First-principles data

We ran r2SCAN+U+rVV10 and HSE06 on monoclinic MnRe2O8 (No. 12) and found that its ε(0) is 5.8.
When electrons in SnI2 (C2/m) is calculated with r2SCAN+SOC, the largest ratio of power factor to scattering time at 300 K is 9.2 ×10¹⁰ W/(m K² s), the largest ratio of power factor to scattering time at 600 K is 17 ×10¹⁰ W/(m K² s) and the largest ratio of power factor to scattering time at 900 K is 23 ×10¹⁰ W/(m K² s).